Calculated properties

crystal	space group	system	theory	result
orthorhombic ordered Mg0.75Zn0.25O	Cmmm	biaxial ε_∥ = -3%, (001) plane	rigid-ion Morse (force field)	lowest ω_opt(Γ) (< 0 if imaginary) 178.2 cm⁻¹
hexagonal WTaS4	P-6m2	-	rev-vdW-DF2	electronic DOS in a window of about ±0.2 eV centered on the Fermi energy 0.393 states/eV per atom